First-principles data

According to r2SCAN, CaMgFe4O6 in C2/m, no. 12 (remark: doubtful: the cell and its end members may not have kept one structure) has an energy of mixing from MgFe2O3 and CaFe2O3 in the Immm structure of -5.917 meV/atom.